* Cd2Zn4SeS5 (space group P1): LDA (remark: doubtful: it includes the strain energy of another functional's geometry) alloy formation enthalpy from the Cc parent compounds CdZn2Se3 and CdZn2S3 3.628 meV/atom